| compound | symmetry | functional | remark | result |
|---|---|---|---|---|
| TiTa2Cu | P4mm | r2SCAN+rVV10 | - | computed energy band gap 0.00 eV |
| Pt6InGe | Fmmm | LAK | doubtful: it includes the strain energy of another functional's geometry | heat of formation -0.15 eV atom⁻¹ |